DFT results

MgSiAsP [I212121], O on P's site by r2SCAN with HSE06 band edges => number of unpaired electrons in the +1 charge state 0.00, number of unpaired electrons in the 0 charge state 1, number of unpaired electrons in the -1 charge state 0.00